Simulation summary

crystal	case	method	remark	result
amorphous multicomponent oxide with In, Ga and Zn cations in a mole ratio of 3:1:1	O atom (neighbours Ga at 1.88 Å (which has 4 O), Ga at 2.09 Å (5 O), In at 2.15 Å (5 O)), defect-free, quenched sample 6, 1 eV broadening, energy scale calibrated to ZnO's measured peak	r2SCAN with half a core hole	not checked against measurements; a learned potential made the glass	oxygen K-edge photoabsorption cross section at peak 1 of 3 1.13 Mb; O K-edge absorption cross section at the 2nd of 3 peaks 1.08 Mb; O K-edge absorption cross section at the 3rd of 3 peaks 0.47 Mb
a-GaZnO (Ga:Zn = 1:1)	O atom (neighbours Ga at 1.84 Å (which has 4 O), Zn at 1.98 Å (4 O), Zn at 2.04 Å (4 O), Zn at 2.21 Å (4 O)), defect-free, quenched sample 1, 1 eV broadening, energy scale calibrated to ZnO's measured peak	LAK with a full core hole on r2SCAN geometries	not checked against measurements; a learned potential made the glass	oxygen K-edge photoabsorption cross section at peak 1 of 2 1.30 Mb; O K-edge absorption cross section at the 2nd of 2 peaks 0.40 Mb
amorphous multicomponent oxide with In, Ga and Zn cations in a mole ratio of 1:4:1	O atom (neighbours Ga at 1.82 Å (which has 4 O), Zn at 1.93 Å (3 O), In at 2.11 Å (6 O)), defect-free, quenched sample 4, 1 eV broadening, energy scale calibrated to ZnO's measured peak	LAK with a full core hole on r2SCAN geometries	not checked against measurements; a learned potential made the glass	oxygen K-edge photoabsorption cross section at peak 1 of 3 1.08 Mb; O K-edge absorption cross section at the 2nd of 3 peaks 0.74 Mb; O K-edge absorption cross section at the 3rd of 3 peaks 0.40 Mb
amorphous InGaZnO<sub>4</sub> generated with a cooling rate of 270 K/ps	O atom (neighbours Zn at 1.98 Å (which has 6 O), Zn at 2.00 Å (4 O), In at 2.17 Å (5 O), In at 2.18 Å (6 O)), defect-free, quenched sample 7, 1 eV broadening, energy scale calibrated to ZnO's measured peak	r2SCAN with half a core hole	not checked against measurements; a learned potential made the glass	oxygen K-edge photoabsorption cross section at peak 1 of 2 1.19 Mb; O K-edge absorption cross section at the 2nd of 2 peaks 0.45 Mb
a-InZnO (In:Zn = 1:5)	O atom (neighbours Zn at 1.95 Å (which has 4 O), Zn at 1.96 Å (4 O), Zn at 2.06 Å (4 O), Zn at 2.10 Å (4 O)), defect-free, quenched sample 2, 1 eV broadening, energy scale calibrated to ZnO's measured peak	LAK with a full core hole on r2SCAN geometries	not checked against measurements; a learned potential made the glass	oxygen K-edge photoabsorption cross section at peak 1 of 4 1.13 Mb; O K-edge absorption cross section at the 2nd of 4 peaks 1.00 Mb; O K-edge absorption cross section at the 3rd of 4 peaks 0.41 Mb; cross section at the 4th of 4 maxima in the O K-edge XANES 0.41 Mb
amorphous In-Ga-Zn oxide (In:Ga:Zn = 5:1:6)	O atom (neighbours Ga at 2.07 Å (which has 4 O), In at 2.16 Å (4 O), In at 2.18 Å (5 O), Zn at 2.18 Å (5 O); 2.15 Å from the defect) at an O vacancy (charge 0; the missing O was bonded to 2 In and 1 Ga; nearest metals In at 1.6 Å, Ga at 1.7 Å, In at 2.4 Å, Zn at 3.3 Å and In at 3.6 Å), 1 eV broadening, energy scale calibrated to ZnO's measured peak	LAK with a full core hole on r2SCAN geometries	not checked against measurements; a learned potential made the glass; it may ionize in a larger cell	oxygen K-edge photoabsorption cross section at peak 1 of 4 0.97 Mb; O K-edge absorption cross section at the 2nd of 4 peaks 0.62 Mb; O K-edge absorption cross section at the 3rd of 4 peaks 0.49 Mb; cross section at the 4th of 4 maxima in the O K-edge XANES 0.39 Mb
a-InGaO (In:Ga = 1:2)	O atom (neighbours Ga at 1.86 Å (which has 5 O), In at 2.01 Å (5 O), In at 2.21 Å (5 O)), defect-free, quenched sample 2, 1 eV broadening, energy scale calibrated to ZnO's measured peak	LAK with a full core hole on r2SCAN geometries	not checked against measurements; a learned potential made the glass	oxygen K-edge photoabsorption cross section at peak 1 of 4 0.69 Mb; O K-edge absorption cross section at the 2nd of 4 peaks 0.99 Mb; O K-edge absorption cross section at the 3rd of 4 peaks 0.71 Mb; cross section at the 4th of 4 maxima in the O K-edge XANES 0.56 Mb
amorphous In-Ga-Zn oxide (In:Ga:Zn = 5:1:3)	O atom (neighbours Ga at 1.85 Å (which has 4 O), Zn at 2.04 Å (4 O), In at 2.11 Å (5 O), Zn at 2.26 Å (4 O); 3.52 Å from the defect) at an O vacancy (charge +2; the missing O was bonded to 1 In, 1 Ga and 1 Zn; nearest metals Ga at 1.8 Å, Zn at 2.1 Å, In at 2.4 Å, Zn at 3.3 Å and In at 3.4 Å), 1 eV broadening, energy scale calibrated to ZnO's measured peak	r2SCAN with a full core hole	not checked against measurements; a learned potential made the glass	oxygen K-edge photoabsorption cross section at peak 1 of 4 1.06 Mb; O K-edge absorption cross section at the 2nd of 4 peaks 1.06 Mb; O K-edge absorption cross section at the 3rd of 4 peaks 0.48 Mb; cross section at the 4th of 4 maxima in the O K-edge XANES 0.42 Mb
amorphous In-Ga-Zn oxide (In:Ga:Zn = 4:1:1)	O atom (neighbours Zn at 2.00 Å (which has 4 O), In at 2.14 Å (5 O), In at 2.15 Å (5 O), In at 2.36 Å (6 O)), defect-free, quenched sample 6, 1 eV broadening, energy scale calibrated to ZnO's measured peak	LAK with a full core hole on r2SCAN geometries	not checked against measurements; a learned potential made the glass	oxygen K-edge photoabsorption cross section at peak 1 of 2 1.16 Mb; O K-edge absorption cross section at the 2nd of 2 peaks 0.75 Mb
amorphous multicomponent oxide with In, Ga and Zn cations in a mole ratio of 2:3:1	O atom (neighbours Ga at 1.83 Å (which has 4 O), Ga at 1.92 Å (5 O), In at 2.40 Å (6 O)), defect-free, quenched sample 4, 1 eV broadening, energy scale calibrated to ZnO's measured peak	LAK with a full core hole on r2SCAN geometries	not checked against measurements; a learned potential made the glass	oxygen K-edge photoabsorption cross section at peak 1 of 4 1.12 Mb; O K-edge absorption cross section at the 2nd of 4 peaks 0.80 Mb; O K-edge absorption cross section at the 3rd of 4 peaks 0.63 Mb; cross section at the 4th of 4 maxima in the O K-edge XANES 0.38 Mb
amorphous Ga-Zn oxide (Ga:Zn = 5:1)	O atom (neighbours Ga at 1.83 Å (which has 4 O), Ga at 1.88 Å (5 O), Zn at 2.04 Å (5 O), Ga at 2.13 Å (5 O)), defect-free, quenched sample 6, 1 eV broadening, energy scale calibrated to ZnO's measured peak	r2SCAN with a full core hole	not checked against measurements; a learned potential made the glass	oxygen K-edge photoabsorption cross section at peak 1 of 2 1.34 Mb; O K-edge absorption cross section at the 2nd of 2 peaks 0.82 Mb
amorphous Ga-Zn oxide (Ga:Zn = 1:2)	O atom (neighbours Ga at 1.85 Å (which has 4 O), Zn at 1.93 Å (4 O), Zn at 1.94 Å (4 O)), defect-free, quenched sample 7, 1 eV broadening, energy scale calibrated to ZnO's measured peak	r2SCAN with half a core hole	not checked against measurements; a learned potential made the glass	oxygen K-edge photoabsorption cross section at peak 1 of 2 1.34 Mb; O K-edge absorption cross section at the 2nd of 2 peaks 0.61 Mb
a-InZnO (In:Zn = 5:1)	O atom (neighbours In at 2.17 Å (which has 6 O), In at 2.18 Å (4 O), In at 2.21 Å (6 O), In at 2.25 Å (5 O); 2.41 Å from the defect) at an O vacancy (charge 0; the missing O was bonded to 4 In; nearest metals In at 1.9 Å, In at 1.9 Å, In at 2.3 Å, In at 2.4 Å and In at 3.8 Å), 1 eV broadening, energy scale calibrated to ZnO's measured peak	r2SCAN with a full core hole	not checked against measurements; a learned potential made the glass; it may ionize in a larger cell	oxygen K-edge photoabsorption cross section at peak 1 of 2 1.21 Mb; O K-edge absorption cross section at the 2nd of 2 peaks 0.72 Mb
amorphous In<sub>2</sub>O<sub>3</sub>	O atom (neighbours In at 2.11 Å (which has 6 O), In at 2.11 Å (6 O), In at 2.27 Å (6 O), In at 2.64 Å (6 O)), defect-free, quenched sample 5, 1 eV broadening, energy scale calibrated to ZnO's measured peak	r2SCAN with half a core hole	not checked against measurements; a learned potential made the glass	oxygen K-edge photoabsorption cross section at peak 1 of 3 1.37 Mb; O K-edge absorption cross section at the 2nd of 3 peaks 0.67 Mb; O K-edge absorption cross section at the 3rd of 3 peaks 0.89 Mb